DFT results

compound	system	functional	remark	E_t − E_v (+1/-1), InP [eV]
interstitial H near the interface of Al2O3 on In-terminated InP(001)	1.5 Å into the InP from interface 2, the lower cation-terminated (001) face of InP against Al2O3, bonded to 1 P at charge +1, bonded to 2 In at charge -1	TASK	one site in one model; the same calculation in HSE06 missed its lab check	1.41